Q: What does HSE06 give for a substitutional selenium atom (Se(Si)) in silicon (Si) (charge +1, spin 1/2, about Td symmetry, nucleus: Si with 4 Si at 2.35 to 2.36 Å, 3.86 Å from the atom with the most spin, mean of 12 alike) (remark: the isotropic part lacks core polarization)?
A: The smallest-magnitude principal value of the ²⁹Si hyperfine tensor is -3.18 MHz, the intermediate-magnitude principal value of the ²⁹Si hyperfine tensor is -3.38 MHz and the largest-magnitude principal value of the ²⁹Si hyperfine tensor is -4.67 MHz.

Task: estimate the HSE06 result for a tin substitutional on silicon complexed with the fluorine interstitial (Sn(Si)–Fᵢ) in quartz (silica) (space group P3₂21) (charge 0, spin 1/2, about C1 symmetry, nucleus: Si with 4 O at 1.60 to 1.62 Å, 3.98 Å from the atom with the most spin) (remark: HSE06, which gave the structure, may spread the hole too far; the isotropic part lacks core polarization).
Answer: smallest-magnitude principal value of the ²⁹Si hyperfine tensor 0.45 MHz, intermediate-magnitude principal value of the ²⁹Si hyperfine tensor 0.97 MHz and largest-magnitude principal value of the ²⁹Si hyperfine tensor 1.06 MHz

Task: estimate the HSE06 result for Ti on Si's site next to a vacancy of C in 4H-SiC (space group P63mc) (4H polytype, charge +1, spin 1/2, on the hexagonal site of C and the quasi-cubic site of Si, about Cs symmetry, nucleus: Si with 4 C at 1.88 to 1.93 Å, 4.79 Å from the atom with the most spin) (remark: the isotropic part lacks core polarization).
Answer: smallest-magnitude principal value of the ²⁹Si hyperfine tensor -17.8 MHz, intermediate-magnitude principal value of the ²⁹Si hyperfine tensor -18.4 MHz and largest-magnitude principal value of the ²⁹Si hyperfine tensor -27.7 MHz

Q: What does HSE06 give for interstitial Ta in beta-Si3N4 (space group P63/m) (charge +2, spin 3/2, about S6 symmetry, nucleus: Si with 4 N at 1.72 to 1.79 Å, 3.47 Å from the atom with the most spin, mean of 6 alike) (remark: the isotropic part lacks core polarization)?
A: The smallest-magnitude principal value of the ²⁹Si hyperfine tensor is -7.53 MHz, the intermediate-magnitude principal value of the ²⁹Si hyperfine tensor is -7.74 MHz and the largest-magnitude principal value of the ²⁹Si hyperfine tensor is -9.06 MHz.